First-principles data

Calculations on the initial uptake of MoO2Cl2 after the inhibitor butanoic acid (100 Pa; a layer with a one-molecule gap in each cell wherever it stays) on bare Mo(110) versus amorphous Si3N4 with 4.3 NH2 and 4.3 NH per nm² (precursor at 10 Pa) with transition-state theory on r2SCAN+rVV10 (no better than guessing on published processes) (remark: this method missed its lab check on sticking probabilities; first steps on ideal surfaces, not a film's selectivity; one patch of a glass that a learned potential made; the slab has a lower form; this approach missed its lab check on selectivity) yield an orders of magnitude by which uptake on Mo(110) is faster than on Si3N4 at 250 °C of 9.7.